{"formula": "InGaZnO4 (amorphous, low density, 5.53 g/cm³)", "case": "O atom (bonded to 1 Ga and 2 Zn; 3.23 Å from the defect) at an O vacancy (charge +2; the missing O was bonded to 1 In, 1 Ga and 1 Zn; nearest metals Ga at 1.8 Å, Zn at 1.8 Å, In at 2.2 Å, Zn at 2.8 Å and Zn at 3.3 Å)", "xc": "LAK on r2SCAN geometries", "remark": "such values missed their lab check; a learned potential made the glass", "quadrupole coupling C_Q of ¹⁷O [MHz]": 4.14}